First-principles data

4H-silicon carbide, osmium at the silicon position (Os_Si), on the quasi-cubic site of Si, net spin 2 μB at charge +2 and 1 μB at charge +1 by r²SCAN (remark: this method missed its lab check) => (2+/1+) level relative to the valence band maximum 0.14 eV, (2+/1+) level's depth below the conduction band minimum 2.47 eV